{"formula": "CF3COOH adsorbed on bare β-Mo2N(001)", "case": "coverage 0.69 per nm², intact", "xc": "r²SCAN+rVV10", "remark": "the surface is metastable, as it has a lower form", "net Bader charge on the adsorbate [e]": -1.13, "work function change on adsorption [eV]": 0.43}
{"formula": "nickel monosilicide", "sg": "#62", "case": "freestanding [100]-oriented nanowire, 1.19 nm in diameter,, 48 atoms/cell, cell formula Ni24Si24", "xc": "RPBE on rescaled r²SCAN geometries", "density of states at the Fermi level [states/(eV atom)]": 0.479}